Relaxed structures from a DFT study of self-trapped holes (a peroxide at charge +2) in amorphous In-Ga oxide (In:Ga = 1:5)

They can include metastable forms and reference structures, such as a clean host or a free molecule. Learned potentials proposed many of the starting structures, and made any amorphous part.

A periodic cell (Ga60In12O108, charge +2), relaxed in r2SCAN:
180
Lattice="12.9607 0 0 0 12.9607 0 0 0 12.9607" pbc="T T T"
O 4.918 11.814 0.139
O 12.845 2.259 0.223
Ga 5.45 0.969 0.3
O 3.309 4.973 0.276
Ga 11.925 3.89 0.395
O 10.662 9.889 0.522
Ga 4.556 6.291 0.771
O 5.21 2.899 0.934
O 7.866 10.786 0.887
Ga 3.123 12.265 0.944
O 0.535 4.931 0.985
O 10.836 6.851 0.988
Ga 8.6 12.65 0.974
O 7.906 7.277 1.078
O 3.509 7.753 1.113
Ga 11.582 11.775 1.187
Ga 9.333 2.952 1.259
O 7.846 4.029 1.326
O 5.605 9.374 1.304
O 1.052 7.866 1.387
In 12.137 8.602 1.411
O 2.307 2.656 1.551
Ga 6.153 11.194 1.562
O 4.295 0.572 1.735
O 2.639 10.566 1.732
O 6.874 0.034 1.819
Ga 0.571 1.523 1.812
O 9.004 1.349 2.008
O 10.721 4.074 1.953
O 5.813 5.711 2.031
O 1.65 12.932 1.975
O 12.668 10.576 2.093
O 12.018 0.43 2.198
O 9.94 11.799 2.19
Ga 6.151 3.878 2.266
Ga 1.533 4.167 2.298
Ga 4.086 9.489 2.301
In 9.324 9.765 2.267
Ga 10.327 5.865 2.444
Ga 3.724 2.116 2.546
Ga 7.276 7.125 2.837
Ga 2.057 7.311 2.816
Ga 1.198 11.321 2.771
O 2.557 5.51 3.037
O 0.355 2.96 3.112
O 5.002 11.104 3.067
O 10.957 8.565 3.199
Ga 7.487 1.027 3.318
O 7.753 8.981 3.289
O 4.5 3.558 3.485
O 8.797 6.127 3.525
O 3.359 8.44 3.59
In 10.687 0.209 3.729
O 6.913 2.794 3.656
O 11.64 5.777 3.729
O 3.406 1.114 4.124
O 0.793 7.493 4.157
Ga 4.567 12.518 4.2
In 11.803 3.692 4.293
O 6.065 7.304 4.269
O 8.817 0.605 4.498
Ga 3.696 4.984 4.466
Ga 11.825 7.492 4.503
O 0.781 11.359 4.597
O 6.194 0.324 4.725
O 9.858 3.828 5.024
Ga 7.035 9.329 4.962
O 10.777 11.412 5.05
O 11.383 1.581 5.209
Ga 6.08 3.083 5.309
Ga 9.467 5.589 5.26
Ga 4.109 8.187 5.268
Ga 12.293 10.479 5.398
O 2.539 3.906 5.544
O 7.764 10.938 5.519
Ga 3.168 2.175 5.609
O 5.448 4.855 5.574
O 3.462 6.457 5.607
O 3.673 11.766 5.581
O 5.349 9.469 5.701
Ga 6.703 6.594 5.824
O 10.664 6.836 5.928
Ga 1.361 7.811 5.895
O 12.498 8.749 5.893
In 9.249 1.955 6.015
O 7.932 8.073 6.026
O 12.776 3.744 6.2
In 1.792 12.246 6.237
Ga 6.955 12.49 6.247
O 2.707 8.926 6.333
Ga 9.405 11.399 6.29
O 4.821 2.254 6.447
O 8.03 5.498 6.468
O 7.412 2.766 6.61
O 2.123 1.245 6.739
O 0.647 6.393 6.83
Ga 12.039 2.204 6.871
Ga 1.331 4.647 6.938
O 8.625 12.917 7.029
Ga 4.471 5.56 7.163
O 5.562 7.045 7.223
In 4.244 10.526 7.215
O 12.814 11.189 7.177
O 9.816 9.929 7.392
Ga 8.727 8.441 7.596
O 5.772 12.115 7.633
O 10.396 2.42 7.672
Ga 7.526 4.238 7.727
In 11.75 7.042 7.712
O 12.93 1.043 7.936
O 11.668 11.75 7.913
O 2.964 5.11 8.043
O 2.361 11.24 7.974
Ga 5.017 2.587 8.279
O 5.725 4.335 8.303
Ga 1.622 1.828 8.464
O 1.01 3.634 8.588
O 9.725 7.255 8.617
Ga 1.052 10.151 8.645
O 7.4 9.095 8.722
O 12.291 8.959 8.755
Ga 10.96 10.213 8.823
Ga 5.905 7.913 8.853
O 4.645 9.356 8.886
O 8.858 4.343 9.01
O 3.357 2.394 9.065
O 6.134 1.623 9.387
Ga 10.002 2.833 9.404
O 1.788 8.622 9.357
Ga 6.051 12.72 9.357
Ga 12.608 12.902 9.367
O 12.449 6.111 9.457
Ga 2.76 4.159 9.632
O 6.998 6.484 9.643
Ga 8.784 6.097 9.726
O 4.519 6.948 9.83
O 1.424 0.782 10.017
Ga 3.472 8.444 10.027
O 0.277 11.241 9.997
O 7.657 11.957 10.019
O 11.007 0.336 10.161
O 8.761 1.742 10.238
O 11.616 2.978 10.216
Ga 12.74 4.407 10.154
Ga 7.708 10.083 10.263
O 9.986 10.619 10.308
O 4.469 12.268 10.303
In 0.214 7.853 10.527
Ga 5.605 5.54 10.575
Ga 9.203 12.862 10.611
O 4.23 4.281 10.81
Ga 3.022 0.458 10.892
Ga 7.121 2.357 10.908
O 1.482 4.297 11.004
O 6.118 9.845 11.234
O 6.83 4.136 11.305
O 11.303 8.026 11.438
O 9.188 5.912 11.511
O 8.473 8.878 11.496
Ga 4.603 10.829 11.537
O 3.417 9.39 11.649
O 1.76 7.047 11.739
Ga 10.179 9.454 11.77
Ga 0.736 11.254 11.825
O 12.056 5.115 11.91
In 11.4 1.266 12.027
O 3.903 1.602 12.053
O 6.875 1.088 12.181
Ga 10.809 6.414 12.164
O 0.654 9.479 12.237
O 2.379 12.121 12.15
O 5.806 6.536 12.31
O 9.619 12.867 12.425
Ga 4.029 3.408 12.479
Ga 1.585 5.393 12.496
O 12.376 12.295 12.571
O 10.29 2.939 12.668
In 7.611 5.467 12.844
In 6.848 8.625 12.806
Ga 2.163 8.508 12.898

A periodic cell (Ga60In12O108, charge +2), relaxed in HSE06:
180
Lattice="12.9607 0 0 0 12.9607 0 0 0 12.9607" pbc="T T T"
O 4.907 11.818 0.144
O 12.819 2.237 0.236
Ga 5.439 0.991 0.288
O 3.311 4.967 0.255
Ga 11.911 3.877 0.368
O 10.67 9.879 0.546
Ga 4.549 6.285 0.774
O 5.215 2.909 0.896
O 0.533 4.914 0.948
O 7.874 10.809 0.932
O 10.843 6.866 0.988
Ga 3.117 12.272 0.954
Ga 8.603 12.651 0.992
O 7.882 7.259 1.072
O 3.513 7.758 1.089
Ga 9.321 2.956 1.239
Ga 11.599 11.763 1.227
O 7.831 4.025 1.31
O 5.61 9.391 1.302
O 1.054 7.883 1.396
In 12.138 8.599 1.438
O 2.275 2.646 1.583
Ga 6.149 11.214 1.561
O 4.283 0.593 1.712
O 6.866 0.054 1.816
Ga 0.559 1.526 1.827
O 2.644 10.584 1.755
O 10.702 4.094 1.899
O 8.996 1.356 1.992
O 5.793 5.701 2.029
O 1.647 12.937 1.992
O 12.682 10.566 2.122
O 12.028 0.415 2.236
Ga 6.129 3.873 2.248
O 9.954 11.803 2.207
Ga 1.504 4.172 2.287
Ga 4.088 9.495 2.289
In 9.331 9.782 2.279
Ga 10.345 5.862 2.434
Ga 3.697 2.103 2.555
Ga 7.308 7.123 2.841
Ga 2.047 7.313 2.822
Ga 1.204 11.33 2.79
O 2.527 5.508 3.033
O 0.317 2.982 3.103
O 4.998 11.116 3.059
O 10.957 8.563 3.205
Ga 7.491 1.036 3.311
O 7.786 8.973 3.298
O 4.475 3.558 3.448
O 8.823 6.125 3.518
O 6.881 2.786 3.643
O 3.372 8.426 3.568
O 11.64 5.77 3.73
In 10.699 0.206 3.756
O 3.426 1.102 4.134
O 0.786 7.494 4.16
Ga 4.588 12.512 4.212
In 11.816 3.701 4.326
O 6.106 7.3 4.265
Ga 3.687 4.969 4.445
O 8.831 0.633 4.481
Ga 11.819 7.491 4.506
O 0.795 11.368 4.62
O 6.214 0.304 4.728
O 9.875 3.83 5.025
Ga 7.043 9.31 4.964
O 10.787 11.415 5.071
O 11.385 1.583 5.222
Ga 6.092 3.084 5.31
Ga 9.478 5.588 5.251
Ga 4.095 8.181 5.254
Ga 12.308 10.495 5.422
O 2.547 3.896 5.545
O 7.767 10.921 5.527
Ga 3.175 2.167 5.616
O 5.447 4.841 5.553
O 3.488 6.444 5.581
O 3.697 11.759 5.591
O 5.348 9.445 5.691
Ga 6.71 6.598 5.829
O 10.682 6.822 5.932
Ga 1.338 7.82 5.896
O 12.499 8.759 5.886
In 9.256 1.956 6.009
O 7.931 8.076 6.055
O 12.783 3.736 6.211
In 1.824 12.236 6.241
O 2.703 8.911 6.312
Ga 9.404 11.385 6.294
Ga 6.961 12.475 6.251
O 4.833 2.244 6.434
O 8.032 5.49 6.442
O 7.428 2.77 6.595
O 2.121 1.232 6.733
O 0.641 6.395 6.827
Ga 12.033 2.204 6.883
Ga 1.337 4.653 6.935
O 8.631 12.91 7.005
Ga 4.477 5.543 7.131
O 5.569 7.023 7.226
In 4.259 10.512 7.207
O 12.812 11.194 7.203
O 9.81 9.934 7.415
Ga 8.724 8.447 7.621
O 5.785 12.098 7.639
O 10.385 2.413 7.668
Ga 7.53 4.24 7.71
In 11.749 7.042 7.718
O 12.93 1.055 7.95
O 11.69 11.737 7.925
O 2.971 5.127 8.026
O 2.37 11.213 7.955
Ga 5.024 2.583 8.264
O 5.732 4.322 8.267
Ga 1.629 1.832 8.459
O 1.026 3.639 8.575
O 9.719 7.24 8.614
Ga 1.052 10.165 8.661
O 12.29 8.962 8.758
O 7.405 9.079 8.759
Ga 10.963 10.215 8.837
Ga 5.903 7.902 8.85
O 4.649 9.348 8.867
O 3.362 2.418 9.031
O 8.85 4.345 9.001
O 6.13 1.614 9.373
Ga 9.998 2.841 9.398
O 1.783 8.638 9.371
Ga 6.048 12.713 9.362
Ga 12.607 12.917 9.376
O 12.456 6.128 9.452
Ga 2.759 4.169 9.606
O 6.993 6.473 9.64
Ga 8.777 6.089 9.728
O 4.524 6.97 9.849
O 1.446 0.78 10.002
Ga 3.473 8.463 10.02
O 0.287 11.261 10.006
O 7.659 11.954 10.023
Ga 12.733 4.424 10.148
O 11.013 0.337 10.192
O 8.754 1.749 10.225
O 11.612 3.005 10.18
Ga 7.706 10.085 10.288
O 9.996 10.606 10.322
O 4.47 12.263 10.315
In 0.21 7.859 10.527
Ga 5.601 5.556 10.584
Ga 9.189 12.883 10.618
O 4.228 4.295 10.787
Ga 3.02 0.447 10.905
Ga 7.111 2.359 10.893
O 1.479 4.318 10.977
O 6.822 4.135 11.297
O 6.116 9.844 11.252
O 11.301 8.029 11.437
O 9.176 5.928 11.516
O 8.469 8.913 11.543
O 3.412 9.401 11.641
Ga 4.607 10.828 11.552
O 1.734 7.048 11.744
Ga 10.186 9.458 11.79
Ga 0.731 11.255 11.835
O 12.024 5.109 11.899
O 3.894 1.615 12.036
In 11.38 1.225 12.066
O 6.847 1.089 12.152
Ga 10.802 6.424 12.168
O 0.662 9.483 12.233
O 2.363 12.135 12.168
O 5.806 6.528 12.316
Ga 4.051 3.419 12.445
O 9.596 12.866 12.427
Ga 1.595 5.386 12.48
O 12.364 12.274 12.6
O 10.285 2.905 12.654
In 7.603 5.459 12.838
In 6.832 8.61 12.814
Ga 2.158 8.5 12.889

A periodic cell (Ga60In12O108, charge +1, net moment 1 μB), relaxed in r2SCAN:
180
Lattice="12.9607 0 0 0 12.9607 0 0 0 12.9607" pbc="T T T"
O 4.945 11.816 0.13
O 12.919 2.288 0.225
Ga 5.467 0.947 0.311
O 3.268 4.995 0.267
Ga 11.962 3.888 0.438
O 10.621 9.88 0.52
Ga 4.521 6.29 0.779
Ga 3.126 12.258 0.889
O 5.2 2.874 0.984
O 0.555 4.972 0.998
O 10.821 6.806 0.983
O 7.9 10.798 0.952
O 7.886 7.292 1.109
O 3.485 7.764 1.112
Ga 8.642 12.622 1.057
Ga 11.595 11.807 1.157
Ga 9.387 2.929 1.329
O 7.882 3.985 1.345
O 1.048 7.93 1.344
O 5.621 9.364 1.286
In 12.105 8.589 1.373
O 2.388 2.68 1.504
Ga 6.166 11.181 1.548
O 2.653 10.557 1.674
O 6.888 0.055 1.801
O 4.309 0.536 1.769
Ga 0.6 1.521 1.806
O 5.83 5.659 1.944
O 1.659 12.929 1.909
O 10.768 4.064 2.02
O 12.678 10.574 2.003
O 9.031 1.344 2.144
O 12.033 0.448 2.207
Ga 6.177 3.86 2.268
Ga 1.606 4.186 2.252
Ga 4.093 9.489 2.269
In 9.339 9.754 2.295
O 9.987 11.791 2.25
Ga 3.765 2.117 2.548
Ga 10.351 5.879 2.476
Ga 1.201 11.308 2.715
Ga 2.069 7.346 2.776
Ga 7.288 7.174 2.866
O 2.604 5.536 3.023
O 5.011 11.087 3.043
O 0.44 2.973 3.096
O 10.941 8.524 3.163
Ga 7.46 1.017 3.328
O 7.749 9.014 3.344
O 4.526 3.554 3.543
O 8.806 6.159 3.526
O 3.376 8.466 3.581
O 6.928 2.785 3.676
O 11.702 5.82 3.718
In 10.813 0.118 3.823
O 3.394 1.125 4.125
O 0.838 7.514 4.138
Ga 4.544 12.522 4.133
O 6.007 7.214 4.215
In 11.87 3.744 4.254
O 8.859 0.626 4.527
Ga 3.68 5.009 4.496
Ga 11.857 7.533 4.506
O 0.863 11.384 4.516
O 6.219 0.259 4.654
O 9.896 3.933 4.945
Ga 7.129 9.371 5.046
O 10.908 11.398 5.127
O 11.374 1.653 5.175
Ga 6.001 3.096 5.282
Ga 9.44 5.668 5.269
Ga 4.111 8.235 5.263
Ga 12.48 10.52 5.542
Ga 3.099 2.159 5.635
O 2.532 3.917 5.566
O 5.397 4.863 5.611
O 3.45 6.499 5.631
O 3.775 11.784 5.591
O 5.409 9.471 5.709
O 7.92 10.923 5.652
Ga 6.631 6.549 5.793
In 9.271 2.183 5.913
O 10.669 6.856 5.924
Ga 1.379 7.826 5.902
O 12.534 8.726 5.879
O 7.898 7.979 5.999
O 12.769 3.756 6.191
Ga 6.976 12.444 6.17
O 2.723 8.978 6.33
In 1.89 12.183 6.276
O 4.791 2.207 6.415
O 7.991 5.467 6.439
Ga 9.633 11.375 6.497
O 7.375 2.782 6.563
O 8.675 0.129 6.713
O 1.999 1.247 6.731
O 0.65 6.393 6.819
Ga 12.048 2.216 6.865
Ga 1.314 4.644 6.967
O 0.26 11.122 7.122
Ga 4.423 5.594 7.211
O 5.562 7.038 7.242
O 9.856 9.643 7.266
In 4.354 10.559 7.251
O 10.381 2.461 7.646
Ga 8.707 8.281 7.586
O 5.899 12.128 7.63
Ga 7.47 4.233 7.716
In 11.746 7.048 7.719
O 12.817 1.014 7.982
O 10.75 11.806 8.032
O 2.916 5.126 8.078
O 2.661 11.419 8.143
Ga 4.997 2.572 8.24
O 5.681 4.328 8.292
Ga 1.556 1.724 8.534
O 0.971 3.579 8.588
O 9.679 7.095 8.618
Ga 1.195 10.379 8.575
O 7.439 9.044 8.728
O 12.168 8.872 8.788
Ga 10.846 10.11 8.776
Ga 5.919 7.896 8.881
O 4.7 9.35 8.909
O 3.346 2.405 8.992
O 8.775 4.299 9.019
Ga 12.046 12.685 8.988
O 1.78 8.781 9.307
O 6.134 1.65 9.364
Ga 9.97 2.831 9.392
Ga 6.115 12.742 9.368
O 12.472 6.11 9.462
Ga 2.748 4.107 9.635
O 6.954 6.456 9.688
Ga 8.732 6.029 9.782
O 4.471 6.942 9.819
O 0.124 11.339 9.849
Ga 3.448 8.472 9.989
O 7.712 11.974 10
O 1.52 0.837 10.122
Ga 12.746 4.401 10.126
O 10.87 0.389 10.222
O 11.57 3.007 10.226
O 8.699 1.823 10.275
Ga 7.838 10.045 10.26
O 9.867 10.41 10.325
O 4.566 12.291 10.319
In 0.206 7.952 10.469
Ga 5.54 5.547 10.619
Ga 9.101 0.024 10.739
O 4.202 4.244 10.843
Ga 3.1 0.463 10.874
Ga 7.051 2.418 10.914
O 1.477 4.3 10.998
O 6.217 9.909 11.234
O 6.78 4.175 11.365
O 11.362 7.978 11.547
O 8.444 8.695 11.519
Ga 4.661 10.831 11.508
O 9.188 5.818 11.551
O 3.501 9.369 11.643
O 1.739 7.103 11.703
Ga 0.708 11.375 11.661
Ga 10.132 9.321 11.807
O 12.093 5.077 11.926
In 11.516 1.316 11.958
O 6.863 1.102 12.15
O 3.947 1.584 12.092
O 0.699 9.583 12.093
O 2.418 12.092 12.09
Ga 10.821 6.346 12.162
O 5.77 6.565 12.319
Ga 3.964 3.385 12.54
Ga 1.54 5.445 12.454
O 12.383 12.35 12.546
O 9.618 12.909 12.514
O 10.35 2.9 12.748
In 6.79 8.566 12.763
In 7.584 5.473 12.911
Ga 2.149 8.586 12.852

A periodic cell (Ga60In12O108, charge +1, net moment 1 μB), relaxed in HSE06:
180
Lattice="12.9607 0 0 0 12.9607 0 0 0 12.9607" pbc="T T T"
O 4.94 11.821 0.132
O 12.885 2.265 0.235
O 3.267 4.974 0.24
Ga 5.457 0.962 0.3
Ga 11.945 3.875 0.418
O 10.63 9.863 0.539
Ga 4.505 6.274 0.778
Ga 3.119 12.263 0.895
O 5.193 2.872 0.951
O 0.552 4.955 0.961
O 10.833 6.826 0.984
O 7.914 10.831 0.998
O 7.855 7.268 1.108
O 3.487 7.763 1.088
Ga 8.649 12.641 1.074
Ga 11.626 11.819 1.201
Ga 9.375 2.927 1.326
O 7.863 3.967 1.34
O 5.63 9.385 1.28
O 1.052 7.943 1.352
In 12.114 8.596 1.397
O 2.345 2.663 1.543
Ga 6.17 11.206 1.547
O 4.297 0.548 1.745
O 2.664 10.574 1.697
O 6.888 0.082 1.806
Ga 0.595 1.529 1.819
O 5.799 5.624 1.922
O 1.655 12.933 1.917
O 10.752 4.081 1.982
O 12.699 10.573 2.018
O 9.042 1.347 2.16
Ga 1.579 4.191 2.242
O 12.052 0.44 2.256
Ga 6.15 3.842 2.256
Ga 4.103 9.499 2.261
In 9.359 9.784 2.302
O 10.009 11.804 2.259
Ga 3.74 2.102 2.549
Ga 10.379 5.879 2.465
Ga 1.214 11.319 2.732
Ga 2.069 7.351 2.777
Ga 7.346 7.196 2.879
O 2.583 5.535 3.012
O 5.016 11.101 3.037
O 0.402 3 3.091
O 10.952 8.54 3.17
Ga 7.478 1.017 3.342
O 7.797 9.023 3.361
O 4.504 3.545 3.512
O 8.847 6.174 3.521
O 3.398 8.454 3.559
O 6.903 2.772 3.671
O 11.713 5.824 3.717
In 10.794 0.139 3.84
O 3.413 1.111 4.131
O 0.84 7.519 4.139
Ga 4.559 12.514 4.148
O 6.059 7.206 4.198
In 11.882 3.765 4.278
Ga 3.674 4.993 4.47
Ga 11.858 7.542 4.506
O 0.886 11.388 4.531
O 8.852 0.62 4.579
O 6.234 0.237 4.661
O 9.913 3.95 4.939
Ga 7.142 9.359 5.055
O 10.923 11.415 5.139
O 11.368 1.667 5.182
Ga 6.017 3.093 5.287
Ga 9.454 5.682 5.264
Ga 4.097 8.233 5.254
Ga 12.497 10.54 5.549
Ga 3.11 2.152 5.636
O 2.542 3.908 5.564
O 5.403 4.849 5.584
O 3.482 6.484 5.6
O 3.789 11.771 5.598
O 5.413 9.45 5.699
O 7.93 10.91 5.674
Ga 6.636 6.547 5.787
In 9.284 2.212 5.898
O 10.691 6.851 5.928
Ga 1.354 7.841 5.903
O 12.536 8.746 5.864
O 7.898 7.977 6.024
O 12.776 3.752 6.196
Ga 6.985 12.43 6.17
O 2.72 8.96 6.316
In 1.912 12.175 6.282
O 4.804 2.2 6.404
O 7.995 5.459 6.413
Ga 9.651 11.354 6.502
O 7.396 2.786 6.553
O 8.686 0.122 6.713
O 2.006 1.233 6.722
O 0.643 6.398 6.814
Ga 12.043 2.219 6.871
Ga 1.318 4.652 6.962
O 0.285 11.126 7.126
Ga 4.426 5.575 7.173
O 5.569 7.013 7.239
In 4.375 10.554 7.243
O 9.849 9.638 7.289
O 10.373 2.466 7.637
Ga 8.702 8.279 7.61
O 5.917 12.116 7.634
Ga 7.475 4.241 7.702
In 11.74 7.04 7.73
O 12.813 1.022 7.987
O 10.761 11.791 8.039
O 2.919 5.146 8.057
O 2.684 11.406 8.131
Ga 5.003 2.57 8.228
O 5.686 4.316 8.253
Ga 1.565 1.73 8.519
O 0.979 3.583 8.574
O 9.666 7.071 8.616
Ga 1.21 10.403 8.59
O 12.154 8.856 8.79
O 7.439 9.024 8.76
Ga 10.845 10.103 8.792
Ga 5.912 7.884 8.873
O 4.701 9.34 8.883
O 3.346 2.435 8.954
O 8.764 4.299 9.015
Ga 12.041 12.694 8.994
O 1.771 8.8 9.318
O 6.123 1.639 9.357
Ga 9.961 2.835 9.384
Ga 6.11 12.732 9.376
O 12.477 6.112 9.456
Ga 2.737 4.119 9.604
O 6.945 6.441 9.682
Ga 8.72 6.019 9.792
O 4.473 6.966 9.834
O 0.128 11.352 9.856
Ga 3.448 8.493 9.976
O 7.706 11.968 10.013
O 1.552 0.826 10.089
Ga 12.731 4.406 10.126
O 10.862 0.383 10.233
O 11.558 3.016 10.205
O 8.688 1.825 10.257
Ga 7.834 10.038 10.284
O 9.862 10.387 10.332
O 4.565 12.278 10.328
In 0.197 7.952 10.465
Ga 5.533 5.564 10.623
Ga 9.083 0.036 10.744
O 4.196 4.263 10.809
Ga 3.101 0.447 10.882
Ga 7.043 2.417 10.902
O 1.467 4.313 10.971
O 6.208 9.894 11.246
O 6.757 4.167 11.369
O 11.345 7.971 11.525
Ga 4.667 10.826 11.524
O 9.161 5.835 11.567
O 8.433 8.726 11.569
O 3.488 9.381 11.632
O 1.711 7.098 11.704
Ga 0.696 11.371 11.674
Ga 10.133 9.318 11.826
O 12.05 5.066 11.916
In 11.482 1.29 11.982
O 6.841 1.101 12.127
O 3.944 1.594 12.069
O 0.7 9.579 12.089
O 2.398 12.103 12.105
Ga 10.805 6.354 12.169
O 5.764 6.558 12.321
Ga 1.55 5.431 12.437
Ga 4.003 3.395 12.49
O 9.594 12.927 12.514
O 12.365 12.337 12.563
O 10.335 2.876 12.746
In 6.764 8.541 12.767
Ga 2.143 8.571 12.84
In 7.56 5.455 12.922
